compound	space group	functional	result
BiMnVO₅	P1̄	r2SCAN+U	m_e* (DOS) 4.2 m_e; effective density of states in the conduction band at room temperature 2.1e+20 per cm³; separation between the lowest conduction band and the next one of the same spin 0.00 eV; m_h* 24 m_e; hole DOS mass m_dh 13 m_e; VB effective density of states at room temperature 1.2e+21 per cm³
AgPuCl₆	R3̄	r2SCAN+rVV10	m_e* (DOS) 7.3 m_e; effective density of states in the conduction band at room temperature 5e+20 per cm³; separation between the lowest conduction band and the next one of the same spin 0.03 eV; energy separation to the opposite-spin conduction band minimum 0.74 eV; m_h* 3.3 m_e; hole DOS mass m_dh 4.0 m_e
CePaV₂O₈	C2	r2SCAN+U	m_e* (DOS) 12 m_e; effective density of states in the conduction band at room temperature 1.1e+21 per cm³; separation between the lowest conduction band and the next one of the same spin 0.04 eV; energy separation to the opposite-spin conduction band minimum 0.36 eV; m_h* 5.4 m_e; hole DOS mass m_dh 5.9 m_e
C₁₃H₁₆O₄S	P2₁	r2SCAN+rVV10	m_e* (DOS) 5.2 m_e; effective density of states in the conduction band at room temperature 3e+20 per cm³; CB1–CB2 separation 0.00 eV; m_h* 13 m_e; hole DOS mass m_dh 10 m_e; VB effective density of states at room temperature 7.9e+20 per cm³
GaCr₅Se₈	C2/m	r²SCAN	m_e* (DOS) 2.0 m_e; effective density of states in the conduction band at room temperature 6.8e+19 per cm³; separation between the lowest conduction band and the next one of the same spin 0.01 eV; energy separation to the opposite-spin conduction band minimum 0.52 eV; m_h* 1.1 m_e; hole DOS mass m_dh 1.6 m_e
Rb₂OsOCl₅	I4mm	r2SCAN+rVV10	m_e* (DOS) 4.2 m_e; effective density of states in the conduction band at room temperature 2.2e+20 per cm³; separation between the lowest conduction band and the next one of the same spin 0.31 eV; hole DOS mass m_dh 16 m_e; VB effective density of states at room temperature 1.6e+21 per cm³; separation of the two highest valence bands in the VBM spin channel 0.09 eV
GeTa₃(PO₄)₆	R3	r²SCAN	m_e* (DOS) 5.6 m_e; effective density of states in the conduction band at room temperature 3.3e+20 per cm³; separation between the lowest conduction band and the next one of the same spin 0.04 eV; energy separation to the opposite-spin conduction band minimum 0.14 eV; m_h* 10 m_e; hole DOS mass m_dh 8.2 m_e
Cs2K2OBr2	I4/mmm	r2SCAN+rVV10	m_e* (DOS) 0.40 m_e; effective density of states in the conduction band at room temperature 6.3e+18 per cm³; CB1–CB2 separation 0.60 eV; m_h* 2.2 m_e; hole DOS mass m_dh 6.4 m_e; VB effective density of states at room temperature 4.1e+20 per cm³
MoP₂O₇	P2₁	r2SCAN+U	m_e* (DOS) 6.9 m_e; effective density of states in the conduction band at room temperature 4.6e+20 per cm³; separation between the lowest conduction band and the next one of the same spin 0.00 eV; energy separation to the opposite-spin conduction band minimum 1.15 eV; m_h* 9.5 m_e; hole DOS mass m_dh 10 m_e
CuSbAsO₆	C2/c	r²SCAN	m_e* (DOS) 7.0 m_e; effective density of states in the conduction band at room temperature 4.6e+20 per cm³; separation between the lowest conduction band and the next one of the same spin 1.77 eV; m_h* 3.2 m_e; hole DOS mass m_dh 5.8 m_e; VB effective density of states at room temperature 3.5e+20 per cm³
B3AsO6	C2/c	r²SCAN	m_e* (DOS) 1.8 m_e; effective density of states in the conduction band at room temperature 6.2e+19 per cm³; CB1–CB2 separation 1.12 eV; m_h* 2.3 m_e; hole DOS mass m_dh 5.2 m_e; VB effective density of states at room temperature 3e+20 per cm³
Co2ScSbO6	R3	r2SCAN+U	m_e* (DOS) 0.33 m_e; effective density of states in the conduction band at room temperature 4.8e+18 per cm³; separation between the lowest conduction band and the next one of the same spin 0.90 eV; energy separation to the opposite-spin conduction band minimum 0.24 eV; m_h* 6.7 m_e; hole DOS mass m_dh 7.9 m_e